* Nb2C (Pnma), (010) surface, 7.7 Å film: hybrid DFT (HSE06) (remark: doubtful: it includes the strain energy of another functional's geometry) γ_surf 3.38 J/m²
* (110) ordered Hf0.5Zr2.5In2 surface (P4/mmm), 8.8 Å slab: DFT (r2SCAN) γ_surf 1.46 J/m²
* YPo (Fm-3m), (001) surface, 6.2 Å film: r2SCAN+rVV10 γ_surf 0.26 J/m²
* (010) WPt3Ni surface (C2/c), 13.7 Å slab: SevenNet-0 (machine-learned potential) γ_surf 1.76 J/m²